First-principles data

Formula	Space group	Case	Theory	DOS within ~0.4 eV of EF [states/eV per atom]
delta′-NbN	#194	Hf_Nb center, 1 in 18	r2SCAN+rVV10	0.227